crystal	symmetry	functional	result
Br6Cs2H2Hg	#12	r2SCAN+rVV10	electron density of states mass 0.50 m_e; effective density of conduction states at 300 K 8.8e+18 per cm³; distance to the next conduction band 1.90 eV; hole mass 1.6 m_e; hole density of states mass 2.9 m_e; effective density of valence states at 300 K 1.2e+20 per cm³
Tl2PbNpS4	P2/m	r2SCAN+rVV10	electron density of states mass 6.9 m_e; effective density of conduction states at 300 K 4.6e+20 per cm³; distance to the next conduction band of its spin 0.04 eV; hole mass 0.39 m_e; hole density of states mass 0.49 m_e; effective density of valence states at 300 K 8.7e+18 per cm³
C18H22N2O10	#2	r2SCAN+rVV10	electron density of states mass 14 m_e; effective density of conduction states at 300 K 1.3e+21 per cm³; distance to the next conduction band 0.95 eV; hole mass 3.5 m_e; hole density of states mass 4.8 m_e; effective density of valence states at 300 K 2.7e+20 per cm³
CuNbS2	P63/mmc	r²SCAN	electron density of states mass 1.1 m_e; effective density of conduction states at 300 K 2.9e+19 per cm³; distance to the next conduction band 1.17 eV; hole mass 0.66 m_e; hole density of states mass 2.6 m_e; effective density of valence states at 300 K 1.1e+20 per cm³
CaF9Pd3	#9	r²SCAN	electron density of states mass 7.1 m_e; effective density of conduction states at 300 K 4.7e+20 per cm³; distance to the next conduction band of its spin 0.17 eV; hole mass 17 m_e; hole density of states mass 12 m_e; effective density of valence states at 300 K 9.9e+20 per cm³
AtK5O6	#12	r²SCAN	electron density of states mass 0.76 m_e; effective density of conduction states at 300 K 1.7e+19 per cm³; distance to the next conduction band 3.82 eV; hole mass 12 m_e; hole density of states mass 19 m_e; effective density of valence states at 300 K 2e+21 per cm³
Cs2PoS2	#36	r2SCAN+rVV10	electron density of states mass 1.2 m_e; effective density of conduction states at 300 K 3.4e+19 per cm³; distance to the next conduction band 0.29 eV; hole mass 1.6 m_e; hole density of states mass 3.2 m_e; effective density of valence states at 300 K 1.4e+20 per cm³
BaBi4Mg5	#164	r2SCAN+rVV10	electron density of states mass 0.91 m_e; effective density of conduction states at 300 K 2.2e+19 per cm³; distance to the next conduction band 0.35 eV; hole mass 0.32 m_e; hole density of states mass 0.52 m_e; effective density of valence states at 300 K 9.4e+18 per cm³
AcCuP2Zn	#156	r²SCAN	electron density of states mass 0.97 m_e; effective density of conduction states at 300 K 2.4e+19 per cm³; distance to the next conduction band 1.57 eV; hole mass 0.39 m_e; hole density of states mass 0.80 m_e; effective density of valence states at 300 K 1.8e+19 per cm³
Fr2TlInBr6	Fm-3m	r2SCAN+rVV10	electron density of states mass 0.79 m_e; effective density of conduction states at 300 K 1.8e+19 per cm³; distance to the next conduction band 3.11 eV; hole mass 0.61 m_e; hole density of states mass 2.1 m_e; effective density of valence states at 300 K 7.8e+19 per cm³
C9H19ClN2O2S2Si	Pc	r2SCAN+rVV10	electron density of states mass 15 m_e; effective density of conduction states at 300 K 1.5e+21 per cm³; distance to the next conduction band 0.00 eV; hole mass 5.1 m_e; hole density of states mass 6.7 m_e; effective density of valence states at 300 K 4.4e+20 per cm³
Li8Sb2Te	#71	r²SCAN	electron density of states mass 0.43 m_e; effective density of conduction states at 300 K 7.1e+18 per cm³; distance to the next conduction band 1.53 eV; hole mass 0.48 m_e; hole density of states mass 1.4 m_e; effective density of valence states at 300 K 4.3e+19 per cm³
AlO5SrV	#15	r²SCAN	electron density of states mass 2.8 m_e; effective density of conduction states at 300 K 1.2e+20 per cm³; distance to the next conduction band 0.21 eV; hole mass 14 m_e; hole density of states mass 22 m_e; effective density of valence states at 300 K 2.5e+21 per cm³
AcO6TeTl	#163	r²SCAN	electron density of states mass 0.42 m_e; effective density of conduction states at 300 K 6.8e+18 per cm³; distance to the next conduction band 0.87 eV; hole mass 6.0 m_e; hole density of states mass 15 m_e; effective density of valence states at 300 K 1.4e+21 per cm³
La2SF4	R-3m	r²SCAN	electron density of states mass 3.4 m_e; effective density of conduction states at 300 K 1.6e+20 per cm³; distance to the next conduction band 0.15 eV; hole mass 1.9 m_e; hole density of states mass 4.9 m_e; effective density of valence states at 300 K 2.7e+20 per cm³
Ca3Cl2O6Se2	#5	r²SCAN	electron density of states mass 3.4 m_e; effective density of conduction states at 300 K 1.6e+20 per cm³; distance to the next conduction band 0.72 eV; hole mass 4.2 m_e; hole density of states mass 8.8 m_e; effective density of valence states at 300 K 6.6e+20 per cm³